Computed values

Compound	Symmetry	Case	Theory	Result
Nb$_2$S(100) surface	No. 129	8.3 Å film	MVS	electron work function 4.2 eV
Zr$_2$C (dizirconium carbide)	No. 166	-	r2SCAN	E$_f$ -0.8 eV per atom